Q: What does r2SCAN+rVV10 give for polar orthorhombic (Pca21) ZrO2 with Ga on 6.25% of the cation sites and compensating vacancies on 1.56% of the O sites ((111) film at -1% biaxial strain, one quasi-random Zr30Ga2O63 cell, uniform polarization reversal through the tetragonal structure) (remark: not checked against measurements; the polar phase is strongly distorted; the reversed state isn't stable)?
A: The energy barrier to the tetragonal phase is 3.0 meV per formula unit.